compound & theory & result \\
\hline
Ta$_{2}$C(0001)/Ni$_{3}$Sn$_{4}$(100) junction & r²SCAN+rVV10 & shortest film–substrate distance 2.41 Å \\
Ti$_{2}$O(10-10)/AgAlO$_{2}$(10-10) junction & r²SCAN+rVV10 & shortest film–substrate distance 1.88 Å; interface dipole potential step ΔV -0.22 eV \\
TiAl(001)/InPS$_{4}$(100) junction & r²SCAN+rVV10 & shortest film–substrate distance 2.35 Å; interface dipole potential step ΔV -0.74 eV \\
LuPd(110)/VS$_{4}$(11-1) junction & r²SCAN+rVV10 & shortest film–substrate distance 2.36 Å; interface dipole potential step ΔV -1.09 eV \\
HoS(100)/Ga$_{2}$AsP(001) [zincblende (100)] junction & r²SCAN+rVV10 & shortest film–substrate distance 2.88 Å; interface dipole potential step ΔV -2.03 eV \\
Ru(0001)/KBr(100) junction & r²SCAN+rVV10 & shortest film–substrate distance 2.84 Å; interface dipole potential step ΔV 2.33 eV \\
Fm-3m LaMg3(100) on C2/c BiVO4(010) & r²SCAN+rVV10 & shortest film–substrate distance 1.94 Å; interface dipole potential step ΔV -1.70 eV \\
IrGe$_{4}$(10-11)/AlGaAs$_{2}$(100) [zincblende (110)] junction & r²SCAN+rVV10 & shortest film–substrate distance 2.45 Å; interface dipole potential step ΔV 0.21 eV \\